Formula & Symmetry & Case & Functional & Remark & Defect formation energy [eV] \\
\hline
V2CS & R-3m & neutral Vac(V) center, 28-atom cell, from the pure elements & HSE06 & doubtful: it includes the strain energy of another functional's geometry & 1.95 \\
Pd6NiAg & P4/mmm & neutral Pd(Ag) center, 32-atom cell, from the pure elements & PBEsol & - & 0.01 \\
ordered CdS0.625Te0.375 & Cm & neutral V(S) center (site 2 of 5), 32-atom cell, from the pure elements & PBEsol & - & 2.79 \\
Ti2Rh2Ni2GaAl & P-4m2 & neutral V(Ga) center, 32-atom cell, from the pure elements & r2SCAN+SOC & - & 2.52 \\
ZrWMo2S8 & P-6m2 & neutral V(Mo) center, 36-atom cell, from the pure elements & PET-OMAD-S (machine-learned potential) & doubtful: it includes the strain energy of another functional's geometry & 6.36 \\
Sc2Se3 & R-3 & neutral Sc interstitial, 40-atom cell, Sc-rich & PET-OMat-S (machine-learned potential) & - & -1.85 \\
Ag3Zn3In & P63/m & neutral In(Zn) center, 28-atom cell, from the pure elements & r2SCAN+D3(BJ)+SOC & doubtful: it includes the strain energy of another functional's geometry & 0.16 \\
Ba3Hf2VO9 & P-3m1 & neutral vanadium-on-hafnium antisite, 30-atom cell, from the pure elements & r2SCAN & doubtful: the run may have ended in a false, metastable or unconverged electronic or spin state & 3.74 \\
ordered Ba0.75Ca0.25Te & Cmmm & neutral Ca(Ba) center (site 2 of 2), 32-atom cell, from the pure elements & PBEsol & - & 0.31 \\
HgZn3S3Se & R3m & neutral Zn(Hg) center, 32-atom cell, from the pure elements & PBEsol & - & -1.31 \\
GaB2As2Sb & Cm & neutral F(i) center, 30-atom cell, from the pure elements & LDA & doubtful: it includes the strain energy of another functional's geometry & -2.53 \\
In2AlPSb2 & P3m1 & neutral V(Sb) center (site 1 of 4), 48-atom cell, from the pure elements & r2SCAN & - & 2.39 \\
In4GaAl2As7 & R3m & neutral In vacancy (site 3 of 4), 42-atom cell, from the pure elements & r2SCAN+D4 & doubtful: it includes the strain energy of another functional's geometry & 3.54 \\
Ag6SnSb & P4/mmm & neutral Sb vacancy, 32-atom cell, from the pure elements & MACE-MPA-0 (machine-learned potential) & - & 0.80 \\
FeNbF6 & Fm-3m & neutral Fe(Nb) center, 32-atom cell, from the pure elements & MS-B86bl & doubtful: it includes the strain energy of another functional's geometry & 1.71 \\
Ga2AlN3 & P-4m2 & neutral Ga vacancy (site 2 of 3), 48-atom cell, from the pure elements & HSE06 & doubtful: it includes the strain energy of another functional's geometry & 8.44 \\
Ti4InGeC2 & P-6m2 & neutral V(Ti) center (site 1 of 2), 32-atom cell, from the pure elements & PBEsol & - & 5.03 \\
Ga2AlBAs4 & R3m & neutral V(Al) center, 72-atom cell, from the pure elements & SevenNet-0 (machine-learned potential) & - & 1.61 \\
NbCoP & P31m & neutral V(Nb) center, 27-atom cell, from the pure elements & MS-PBEl & doubtful: it includes the strain energy of another functional's geometry & 1.77 \\
LiOH & P4/nmm & neutral Li interstitial, 48-atom cell, from the pure elements & rVV10 & - & 0.45 \\
MgSc2Pt2 & P4/mbm & neutral V(Sc) center, 30-atom cell, from the pure elements & SevenNet-l3i5 (machine-learned potential) & - & 2.87 \\
AgCuAl4 & P3m1 & neutral Ag-on-Al antisite (site 4 of 4), 24-atom cell, from the pure elements & r2SCAN+D3(BJ) & - & 0.24 \\
Ca3PdIn3Ge2 & P31m & neutral Ge vacancy, 27-atom cell, from the pure elements & r2SCAN & - & 1.19 \\
ordered Ge0.3125Si0.6875 & Cm & neutral V(Ge) center (site 4 of 5), 32-atom cell, Ge-rich & PET-MAD-S 1.6 (machine-learned potential) & doubtful: a label or description may not fit the structure that was computed & 3.38 \\